First-principles data

MS1 predicts that the (001) surface of La2AsSe (I4_1/amd) (thickness t = 9.1 Å) has a work function of 2.65 eV.
HSE12s+SOC gives a neutral S interstitial in MgTl2SnS4 (I-42m) (32-atom cell) a calculated widest gap near the Fermi level of 1.375 eV and a calculated gap between filled and empty levels of 1.375 eV.
r2SCAN predicts that V4Co3Os (Im-3m) has a bulk modulus of 232 GPa.
r2SCAN predicts that the (010) surface of NbWMo4 (Cmm2) (8.9 Å film) has a density of states within about 0.2 eV of the Fermi level of 0.786 states/eV per atom.
r2SCAN predicts that the (100) surface of FePt2Ni (I-4m2) (9.3 Å film) has a density of states within about 0.2 eV of the Fermi level of 0.794 states/eV per atom, a spin polarisation near the Fermi level of -53.81 % and a largest spin moment on one atom of 3.452 μB.
HSE06 predicts that TiRu2Ni (P4/mmm) has a volume of 12.9 Å³/atom.
r²SCAN0 gives Zr substituting for Fe in rhombohedral BiFeO3 (R3c) (1 in 8) (remark: doubtful) a calculated widest gap near the Fermi level of 1.833 eV.
r²SCAN+D3(BJ) predicts that the (001) surface of Y3Zn2Si4 (C2/m) (thickness t = 15.7 Å) has a density of states within about 0.2 eV of the Fermi level of 0.327 states/eV per atom.
r²SCAN+SOC predicts that Nb at the Al position (Nb_Al) in CsCl-type ruthenium monoaluminide (1 of 16 replaced) has a substitution energy of -0.23 eV.
r²SCAN+D3(BJ) gives a neutral vacancy on the Ti sublattice (V_Ti) in TiPt2S2Se4 (P-3m1) (36-site supercell) (remark: doubtful: the average over energy may be far from the value at the Fermi level itself, and can even change the other way) a density of states within about 0.4 eV of the Fermi level of 0.354 states/eV per atom.
r2SCAN gives ZrTiCo2Ge2 (Pmn2_1) an energy of formation of -0.62 eV/atom.
r²SCAN+D4 gives a B-for-Zn substitution in orthorhombic zinc silicon nitride (Pna21) (substitution level 1/8) (remark: doubtful: it includes the strain energy of another functional's geometry) a substitution energy of 3.50 eV.
PBEsol predicts that Al2TeS (P4/mmm) has a bulk modulus of 67 GPa.
SOGGA predicts that the (110) surface of Co2CuAl3 (P4/mmm) (thickness t = 8.0 Å) (remark: doubtful: it includes the strain energy of another functional's geometry) has a surface energy of 2.20 J/m2.
PBEsol gives a neutral vacancy on the Sn sublattice (V_Sn) (site 1 of 2) in Fe3Sn4 (C2/m) (28-site supercell) a mean outward shift of the defect site's first shell of neighbours of 0.058 Å and a largest shift of a host atom of 0.361 Å.
r²SCAN-L predicts that a neutral vacancy on the Ge sublattice (V_Ge) in HgGeTe (P3m1) (27-atom cell, μ_i = μ_i(pure element)) (remark: doubtful: it includes the strain energy of another functional's geometry) has a defect formation energy of 0.32 eV.
r²SCAN+D3(BJ) predicts that a two-dimensional crystal of BaSeS (Cmcm) (number of layers: 3) has an electron affinity of 3.36 eV.
PBEsol predicts that La3Cu2Zn7 (C2/m) (remark: doubtful: it relaxed to a cell whose proportions differ from the given one's by over 8%) has a bulk modulus of 78 GPa.
MACE-MPA-0 (machine-learned potential) gives a neutral vacancy on the Y sublattice (V_Y) in Y6In2NO (Fm-3m) (40-atom cell, μ_i = μ_i(pure element)) a defect formation energy of 1.59 eV.
HSE12s+SOC predicts that the (010) surface of GaAl2P2Sb (Cm) (thickness t = 6.0 Å) has an ionization energy of 5.76 eV.
PBEsol predicts that HfZr3Au2 (P4mm) has a lowest optical phonon at the zone centre (negative if imaginary) of 58.76 cm⁻¹.
r²SCAN+D3(BJ)-ATM predicts that Ti incorporated on the I sublattice (site 2 of 4) in AuI4NaO12 (P1) (substituted fraction x = 1/8) has a calculated gap between filled and empty levels of 0.850 eV.
r2SCAN gives Ti2MoPd (Fm-3m) a lattice constant a of 6.266 Å.
LDA predicts that Pb substituting for Al in AgAlSiS4 (I-4) (1 in 5) has a net spin moment of the cell of 0.920 μB and a largest spin moment on one atom of 0.151 μB.
PBEsol gives La2Rh3Ge (R-3m) a density of states within about 0.4 eV of the Fermi level of 0.531 states/eV per atom.
PBEsol gives Ti4CrN4 (I4/m) a volume of 9.8 Å³/atom.
LDA gives the (010) surface of yttrium disulfide (C2/m) (thickness t = 6.4 Å) (remark: doubtful: it includes the strain energy of another functional's geometry) a surface energy of 0.97 J/m2.
HSE06 gives orthorhombic caesium permanganate (Pnma) a calculated widest gap near the Fermi level of 3.710 eV and a calculated gap between filled and empty levels of 3.710 eV.
SevenNet-l3i5 (machine-learned potential) predicts that Nb3W3Ga2 (R32) has a volume of 16.6 Å³/atom.
PBEsol+D3 predicts that Ag2TeI6 (R-3) has an energy of formation of -0.57 eV/atom.
r2SCAN gives the (001) surface of HfCo4Ge6 (I-42m) (thickness t = 12.8 Å) a work function of 5.08 eV.
r2SCAN gives a neutral vacancy on the Cu sublattice (V_Cu) (next to 5 Al, 2 Cu and 3 Pt) in Pt2Cu3Al4 (P2/m) (36-site supercell) a mean outward shift of the defect site's first shell of neighbours of -0.054 Å and a largest shift of a host atom of 0.324 Å.